First-principles data

r2SCAN gives the fcc Cu Σ7(321)[-111] symmetric tilt GB with N solute (solute in interstitial positions, 1.05 per nm² of boundary area) a nearest-neighbor N-Cu distance (shortest) of 1.91 Å, a QTAIM (Bader) atomic charge of the N solute of -1.24 e and an increase in normal expansion over the pure, solute-free grain boundary of 0.07 Å.